DFT results

crystal & symmetry & case & method & remark & highest optical phonon frequency at Γ [cm^-1] \\
\hline
SrK$_2$SiS$_3$Se & P1, no. 1 & - & PBEsol & without LO-TO splitting & 504 \\
CsLiCdF$_6$ (cesium lithium cadmium fluoride) & P312, no. 149 & - & r²SCAN & without LO-TO splitting & 449 \\
Ba$_4$As$_2$ClBr & P2/m, no. 10 & - & r²SCAN & without LO-TO splitting & 154 \\
Ti$_6$N (titanium nitride) & P$\bar{3}$1m, no. 162 & - & HSE06 & without LO-TO splitting & 561 \\
InGa$_2$P$_2$As & I$\bar{4}$m2, no. 119 & - & PET-OMat-S (machine-learned potential) & without LO-TO splitting & 335 \\
Cd$_3$ZnTe$_4$ (cadmium zinc telluride) & Amm2, no. 38 & +1.5% uniaxial strain along [100] & PET-OMat-S+D3(BJ) (machine-learned potential) & without LO-TO splitting & 167 \\
NbNi$_2$Si$_2$ (niobium nickel silicide) & I4/mmm, no. 139 & - & AM05 & without LO-TO splitting & 555 \\
ZrSn$_2$SiO$_8$ & Cmm2, no. 35 & - & PET-OMAD-S (machine-learned potential) & without LO-TO splitting & 787 \\
MoRh$_3$Zn$_2$ intermetallic & P4/mmm, no. 123 & - & PBEsol & without LO-TO splitting & 252 \\
Zr$_2$CN$_4$ & P$\bar{3}$m1, no. 164 & - & r²SCAN & without LO-TO splitting & 2107 \\
YCd2BiO6 & R3 & - & HISS & without LO-TO splitting & 690 \\
Ca$_2$Ni$_3$As (calcium nickel arsenide) & R$\bar{3}$m, no. 166 & on the lattice of Ca2Rh3As & PBEsol & without LO-TO splitting & 229 \\